the aqueous cleavage of the Si-H bond of Si-H on the dimer of a nine-atom cage cut from Si(100) and capped with H (a cluster model of silicon) by HF with H3O⁺, 3 further explicit waters, etchant at 1 mol/L, its parts already together, direct path with no adduct by ωB97M-V/SMD//B3LYP-D4 (remark: this method missed its lab check; the change with temperature is unreliable) => effective activation Gibbs energy at 80 °C (maximum rise above the lowest preceding minimum, reactants included) 147.7 kJ mol⁻¹, log₁₀(k_TST/s⁻¹) per bond (80 °C, [preassociated etchant] = 1 M) -9.0
the aqueous cleavage of the Ge-Ge bond of Ge(OH)F2-GeH3 (a cluster model of germanium) by HF2⁻, 3 further explicit waters, etchant at 1 mol/L, associative path by ωB97M-V/SMD//B3LYP-D4 (remark: this method missed its lab check; the change with temperature is unreliable; B3LYP-D4 and ωB97M-V disagree, so the saddle may be misplaced; ωB97M-V's barriers for Ge and SiGe are far above those from measured etch rates) => effective activation Gibbs energy at 80 °C (maximum rise above the lowest preceding minimum, reactants included) 145.9 kJ mol⁻¹, log10(k_Eyring/s⁻¹) per bond at 80 °C with 1 mol/L etchant -8.7
F⁻-mediated scission of the Si–O bond of Si(C6H5)(OH)2-OSiH3, a cluster model of a low-κ film or a silane monolayer, in water, 3 additional explicit water molecules, 1 M etchant, associative mechanism by ωB97M-V/SMD//B3LYP-D4 (remark: this method missed its lab check; the change with temperature is unreliable) => effective activation Gibbs energy at 80 °C (maximum rise above the lowest preceding minimum, reactants included) 70.3 kJ mol⁻¹, log10(k_Eyring/s⁻¹) per bond at 80 °C with 1 mol/L etchant 2.5
reaction of HCl with Hf(OH)F2–OHf(OH)3 (model compound for HfO2) that cleaves the Hf–O linkage in aqueous solution, 3 additional explicit water molecules, 1 M preassociated etchant, incoming ligand binds to the metal first by ωB97M-V/SMD//B3LYP-D4 (remark: this method missed its lab check; the change with temperature is unreliable; the metal has fewer neighbors than in many solids, so may react far more easily than its film; the metal may hold too few waters; ωB97M-V's barriers on metals are below measured ones; forms with a further bridge, which can be much lower, were left out) => effective activation Gibbs energy at 80 °C (maximum rise above the lowest preceding minimum, reactants included) 68.1 kJ mol⁻¹, log₁₀(k_TST/s⁻¹) per bond (80 °C, [preassociated etchant] = 1 M) 2.8
water attack facilitated by H3PO4(aq) on the SiN_x model cluster Si(NH2)F2-N(SiH3)2 with rupture of the Si–N bond, 3 additional explicit water molecules, 1 M etchant, associative mechanism by ωB97M-V/SMD//B3LYP-D4 (remark: this method missed its lab check; the change with temperature is unreliable; probably overstates the barrier, as another protonated group would leave first; another of the molecules may react from a side branch more easily; ωB97M-V's Si-N barriers are far below those from measured etch rates) => effective activation Gibbs energy at 80 °C (maximum rise above the lowest preceding minimum, reactants included) 51.2 kJ mol⁻¹, log10(k_Eyring/s⁻¹) per bond at 80 °C with 1 mol/L etchant 5.3, effective activation Gibbs energy at 160 °C (maximum rise above the lowest preceding minimum, reactants included) 58.1 kJ mol⁻¹, log10(k_Eyring/s⁻¹) per bond at 160 °C with 1 mol/L etchant 5.9
aqueous cleavage of the Ge-Si bond of Ge(OH)-Si at a corner of a ten-atom cage cut from silicon and capped with H, as on a (111) face, with Si elsewhere (a cluster model of SiGe) by water, in neat water with 3 additional explicit waters, direct route without adduct formation by ωB97M-V/SMD//B3LYP-D4 (remark: this method missed its lab check; the change with temperature is unreliable; ωB97M-V's barriers for Ge and SiGe are far above those from measured etch rates) => effective activation Gibbs energy at 80 °C (maximum rise above the lowest preceding minimum, reactants included) 159.6 kJ mol⁻¹, log10 of the per-bond transition state theory rate in s⁻¹ at 80 °C in pure H2O -10.7, effective activation Gibbs energy at 160 °C (maximum rise above the lowest preceding minimum, reactants included) 173.1 kJ mol⁻¹, log10 of the per-bond transition state theory rate in s⁻¹ at 160 °C in pure H2O -7.9
reaction of H3PO4 with Hf(OH)3–OHf(OH)3 (model compound for HfO2) that cleaves the Hf–O linkage in aqueous solution, extra explicit waters: 4, etchant: 1 M, path: new group binds to the metal first by ωB97M-V/SMD//B3LYP-D4 (remark: this method missed its lab check; the change with temperature is unreliable; the metal has fewer neighbors than in many solids, so may react far more easily than its film; the metal may hold too few waters; ωB97M-V's barriers on metals are below measured ones; forms with a further bridge, which can be much lower, were left out) => effective activation Gibbs energy at 80 °C (maximum rise above the lowest preceding minimum, reactants included) 51.0 kJ mol⁻¹, log10(k_Eyring/s⁻¹) per bond at 80 °C with 1 mol/L etchant 5.3, effective activation Gibbs energy at 160 °C (maximum rise above the lowest preceding minimum, reactants included) 50.4 kJ mol⁻¹, log10(k_Eyring/s⁻¹) per bond at 160 °C with 1 mol/L etchant 6.9
the aqueous oxidation of the Si-H bond of SiH(SiH3)F-H (a cluster model of silicon) by peracetic acid, 3 further explicit waters, etchant at 1 mol/L, multistep oxidation by ωB97M-V/SMD//B3LYP-D4 (remark: this method missed its lab check; the change with temperature is unreliable) => effective activation Gibbs energy at 80 °C (maximum rise above the lowest preceding minimum, reactants included) 94.9 kJ mol⁻¹, log10(k_Eyring/s⁻¹) per bond at 80 °C with 1 mol/L etchant -1.2